First-principles data

PBE+D3(BJ) run on Mo1 S1 Te1 in R3m, no. 160, under biaxial strain of +1.5% in the (0001) plane finished: lowest optical phonon at the zone centre (negative if imaginary) = 161.9 cm⁻¹